DFT results

When NaH2I [P21/m] is calculated with rev-vdW-DF2, the lattice constant a is 4.470 Å, the lattice constant b is 4.501 Å, the density is 2.591 g/cm³ and the β of the conventional cell is 91.74 °.
We ran r²SCAN on NaSn2As2 [R-3m] (+1.5% uniaxial strain along [1-100]) (remark: doubtful: this method may have relaxed the cell to another structure than the given one) and found that its density of states within about 0.2 eV of the Fermi level is 0.202 states/eV per atom, its energy relative to the unstrained cell is -0.439 meV/atom and its uniaxial stress, positive in tension is 0.070 GPa.